Calculated properties

At the DFT-HSE06 level, TiCs2P4O13 (space group No. 2) shows a calculated band gap of 4.53 eV. At the DD-RSH-CAM with spin-orbit coupling level, ZnS (space group R3m) shows a calculated excess of the least direct gap over the band gap by DD-RSH-CAM of 0.00 eV. According to r²SCAN+rVV10, CdZnSn2N4 (space group Pmn21) has a formation energy of -0.04 eV per atom. At the DFT-r2SCAN level, AgBe4SbO7 (space group P63mc) shows a shear modulus of 121 GPa and a Young's modulus of 304 GPa. At the DFT-r2SCAN level, Hf9Zn8N18 (space group No. 156) shows a bulk modulus of 181 GPa. At the DFT-HSE06 level, Ga3In3As2Se6 (space group No. 3) shows a calculated least direct gap of 1.34 eV and a calculated band gap with spin-orbit coupling of 1.28 eV. According to DFT-r2SCAN, HgW4V2Ti (space group No. 129) has a volume of 15.8 Å³ per atom. At the DFT-r2SCAN level, Ti2Th2AlRbO10 (space group No. 14) shows a calculated band gap of 3.51 eV.